First-principles data

GaInCd3GeO8 (Cm)
functional: LDA
formation energy: -1.6 eV atom⁻¹

Zn3Cd3S4Se2 (P3m1)
functional: SevenNet-0 (machine-learned potential)
formation energy: -0.7 eV atom⁻¹

AuAg3Mg4 (Im-3m)
functional: GGA-PBEsol
formation energy: -0.3 eV atom⁻¹

In6P2Sb3As (Pmm2)
functional: AM05
remark: doubtful: it includes the strain energy of another functional's geometry
formation energy: -0.1 eV atom⁻¹

HfTi2Ta3N6 (Pmm2)
functional: r²SCAN
formation energy: -1.5 eV atom⁻¹

hafnium(III) nitride (P6_3/mmc)
functional: rVV10
remark: doubtful: it includes the strain energy of another functional's geometry
formation energy: -1.7 eV atom⁻¹
lab value: HfN (B1, Fm-3m): formation enthalpy = -88.2 kcal/mol, or -1.91 eV/atom (298 K)

Sc2YN3 (Immm)
functional: GGA-PBEsol
formation energy: -2.0 eV atom⁻¹

ordered Si0.5Ge0.5 (Pmm2)
functional: rVV10
remark: doubtful: it includes the strain energy of another functional's geometry
formation energy: 0.0 eV atom⁻¹